Simulation summary

amorphous indium zinc oxide with an atomic In:Zn ratio of 2:1, In atom (neighbours O at 2.06, 2.15, 2.17, 2.37 and 2.44 Å; H at 1.81 Å; nearest metal Zn at 3.13 Å; 1.81 Å from the defect) at an O vacancy holding two H (charge 0; as two H on metals; the missing O was bonded to 4 In; nearest metals In at 2.1 Å, In at 2.2 Å, In at 2.7 Å, In at 3.0 Å and In at 3.5 Å) by LAK on r2SCAN geometries (remark: such values missed their lab check, which had only other elements; a learned potential made the glass; the structure isn't a minimum in HSE06) -> quadrupole coupling C_Q of ¹¹⁵In 376 MHz, field-gradient asymmetry η 0.82